At the LDA level, Bi substituting for Ge (next to 4 Ge) in Ge2Si in I-4m2 (1 in 20) shows a ΔE_sub of 1.40 eV.
At the LDA level, tellurium-site antimony (Sb(Te)) in TaMoSe3Te in P3m1, #156 (substituted fraction x = 1/4) (remark: doubtful: it includes the strain energy of another functional's geometry) shows a ΔE_sub of 0.58 eV.
According to PBE, Mo substituting for W in Li2ZrWO6 in R3 (1 in 4) (remark: doubtful: it includes the strain energy of another functional's geometry) has a ΔE_sub of 0.77 eV.
According to PBEsol, copper-site lithium (Li(Cu)) (next to 8 Al, 5 Cu and 1 Ir) in IrCu5Al6 in Pmmm, #47 (substituted fraction x = 1/10) has a ΔE_sub of 0.05 eV.
At the PW91 level, aluminum-site indium (In(Al)) (11-fold site) in Pt2Al3 in P-3m1, #164 (substituted fraction x = 1/18) (remark: doubtful: it includes the strain energy of another functional's geometry) shows a ΔE_sub of 1.17 eV.
At the MACE-MPA-0 (machine-learned potential) level, platinum-site cobalt (Co(Pt)) (next to 5 Al, 3 Cu and 3 Pt) in Pt2CuAl2 in P3m1, #156 (substituted fraction x = 1/12) shows a ΔE_sub of 1.22 eV.
According to SevenNet-0+D3(BJ) (machine-learned potential), C substituting for N (site 3 of 8) in GeSi2N4 in Pm (1 in 16) has a ΔE_sub of 3.12 eV.
According to PBEsol, nickel-site chromium (Cr(Ni)) (4-fold site) in LaNi2As2 in Cmme, #67 (substituted fraction x = 1/12) has a ΔE_sub of 1.15 eV.
At the PBE level, silicon-site indium (In(Si)) in wurtzite SiGe (substituted fraction x = 1/18) (remark: doubtful: it includes the strain energy of another functional's geometry) shows a ΔE_sub of 0.84 eV.
At the r2SCAN+D3(BJ) level, mercury-site silver (Ag(Hg)) (site 1 of 4) in Hg4Se3Te in P3m1, #156 (substituted fraction x = 1/16) (remark: doubtful: it includes the strain energy of another functional's geometry) shows a ΔE_sub of 0.42 eV.
At the r2SCAN level, cadmium-site gallium (Ga(Cd)) in a sheet of CdBr2 (substituted fraction x = 1/12) shows a ΔE_sub of 1.53 eV.
At the r2SCAN level, gallium-site cadmium (Cd(Ga)) (4-fold site) in GaAlO3 in Cm, #8 (substituted fraction x = 1/6) (remark: doubtful: it includes the strain energy of another functional's geometry) shows a ΔE_sub of 5.20 eV.
According to PBEsol, gallium-site tin (Sn(Ga)) in InGaZnO4 in R3m, #160 (substituted fraction x = 1/4) has a ΔE_sub of 1.90 eV.
At the PBE level, gallium-site zinc (Zn(Ga)) in GaAlNP in R3m, #160 (substituted fraction x = 1/7) shows a ΔE_sub of 0.25 eV.
According to SevenNet-0 (machine-learned potential), oxygen-site fluorine (F(O)) (next to 2 Ge and 1 Si) in GeSiO4 in Cmmm, #65 (substituted fraction x = 1/16) has a ΔE_sub of 0.90 eV.
At the MACE-MPA-0 (machine-learned potential) level, Sb substituting for Sn in Si3Ge2Sn in P3m1 (1 in 4) shows a ΔE_sub of 0.27 eV.